First-principles data

| formula | case | method | remark | initial-state part of the O 1s shift (relative to O bonded to 2 O in gaseous O3) [eV] |
|---|---|---|---|---|
| α-cristobalite SiO₂(101) slab with single (Q3) silanols at a coverage of 4.9 nm⁻² | O atom (in C9H17HfN2O3; bonded to 2 O) of the adsorbed product of the step O-Hf(C5H5)(NMe2)2* + O3 → O-Hf(C5H5)(NMe2)(NMeCH2-OOOH)* (earlier: HfCp(NMe2)3 binds at O-H and loses NMe2 as HNMe2), coverage 0.61 per nm² | r2SCAN ΔSCF on r2SCAN+rVV10 geometries | not checked against measurements; the product may have lower forms | -4.41 |